Calculated properties

Task: estimate the r2SCAN+rVV10 result for Al2 Se2 Sr1 Te2 (Cccm).
Answer: bulk elastic modulus 31 GPa

Q: What does DFT-r2SCAN give for Cs1 Na1 O3 Ti1 (Cmcm)?
A: The separation between the STH level and the top of the valence band is 2.10 eV and the self-trapping energy of the hole polaron is 0.64 eV.

Q: What does DFT-r2SCAN give for a (1 1 0)-oriented surface of CsCl-type RhIn (Pm-3m)?
A: The surface formation energy is 1.18 J/m2.

Q: What does r2SCAN+rVV10, against HSE06's band edges give for Cu on Mg's site in Mg4CdSe5 (P3m1)?
A: The donor energy level below the bottom of the conduction band is 2.46 eV, the defect acceptor level above the valence band edge is 0.96 eV, the deepest defect level measured from the nearest band edge is 0.96 eV, the defect PL peak position is 1.50 eV and the classical energy barrier to non-radiative capture at the defect is 3.78 eV.

Task: estimate the DFT-r2SCAN result for Fe1 Pd7 (Fm-3m).
Answer: bulk elastic modulus 187 GPa

Q: What does r2SCAN+rVV10 give for SrB2S4 (R-3)?
A: The crystal density is 2.57 g/cm3, the energy relative to competing phases is 32 meV atom⁻¹ and the cohesive energy is 4.92 eV per atom.

Task: estimate the r2SCAN+rVV10 result for InBi (P4/nmm).
Answer: G 17 GPa and Young's modulus E 45 GPa

Q: What does DFT-r2SCAN give for aurivilliusite (Hg₂OI)?
A: The crystal density is 8.65 g/cm3, the energy relative to competing phases is -1 meV atom⁻¹ and the cohesive energy is 1.62 eV per atom.